{"formula": "orthorhombic CdMg2Se2Te", "sg": "Cmc2_1", "case": "uniaxial ε_[100] = -3%, ε⊥ = 0", "xc": "DD-RSH-CAM+SOC", "calculated band gap [eV]": 3.20}
{"formula": "orthorhombic molybdenum trisulfide (MoS3)", "sg": "Imma", "case": "under biaxial strain of +2% in the (001) plane", "xc": "r2SCAN", "calculated band gap [eV]": 0.00}